Simulation summary

We ran SevenNet-0 (machine-learned potential) on YSc2InN4 in Pmm2 (-1% biaxial strain in the (010) plane) and found that its energy relative to the unstrained cell is 2.556 meV/atom and its mean in-plane stress, positive in tension is -3.273 GPa.